Within DFT-PBEsol, orthorhombic KAgAlF<sub>5</sub> (space group Pmmm) is found to have an average nearest-neighbor distance around Ag (CN = 10) of 2.686 Å.
monoclinic Ag<sub>2</sub>Au<sub>3</sub>In<sub>5</sub> (space group Pm) was studied in DFT (r2SCAN), where its average nearest-neighbor distance around Ag (CN = 10) equals 2.960 Å and its average nearest-neighbor distance around Au (CN = 10) equals 2.997 Å.